Simulation summary

B1 MgO, O-site N neighboring O-site N, charge -1, spin 1/2, about D2h symmetry, nucleus: O with 6 Mg at 2.07 to 2.11 Å, 3.02 Å from the atom with the most spin, mean of 4 alike
functional: DD-PBE0 on HSE06 geometries
a_iso(¹⁷O): 1.14 MHz
¹⁷O anisotropic HFCC A_aniso (A∥ = A_iso + 2A_aniso): -0.09 MHz
¹⁷O quadrupolar coupling constant CQ: 0.41 MHz
Voronoi spin population of the atom: -0.001 electrons

argutite (GeO₂), Ge-site Cd, charge 0, spin 1, about D2h symmetry, nucleus: O with 3 Ge at 1.87 to 1.91 Å, 4.44 Å from the atom with the most spin, mean of 8 alike
functional: DD-PBE0 on HSE06 geometries
a_iso(¹⁷O): -1.06 MHz
¹⁷O anisotropic HFCC A_aniso (A∥ = A_iso + 2A_aniso): -1.78 MHz
¹⁷O quadrupolar coupling constant CQ: 7.87 MHz
Voronoi spin population of the atom: 0.018 electrons

ordered Hf₀.₅Zr₀.₅O₂ [Pc], O-site F neighboring Zr-site Al, polar orthorhombic phase, Hf and Zr in alternate (001) planes, charge +1, spin 1/2, on the O site with 2 Hf and 1 Zr at a mean 2.11 Å, about C1 symmetry, nucleus: O with 1 Al at 1.97 Å, 1 Zr at 2.08 Å, 1 Hf at 2.23 Å and 1 O at 2.27 Å, 2.27 Å from the atom with the most spin
functional: PBEsol on HSE06 geometries
remark: a lower, rearranged state exists
a_iso(¹⁷O): -38.6 MHz
¹⁷O anisotropic HFCC A_aniso (A∥ = A_iso + 2A_aniso): -46.4 MHz
¹⁷O quadrupolar coupling constant CQ: -3.78 MHz
Voronoi spin population of the atom: 0.298 electrons

α-quartz SiO₂, O-site S neighboring O-site S, charge +1, spin 1/2, about C2 symmetry, nucleus: O with 2 Si at 1.60 to 1.62 Å, 2.89 Å from the atom with the most spin, mean of 2 alike
functional: DD-PBE0 on HSE06 geometries
a_iso(¹⁷O): -10.2 MHz
¹⁷O anisotropic HFCC A_aniso (A∥ = A_iso + 2A_aniso): -3.22 MHz
¹⁷O quadrupolar coupling constant CQ: -5.27 MHz
Voronoi spin population of the atom: 0.019 electrons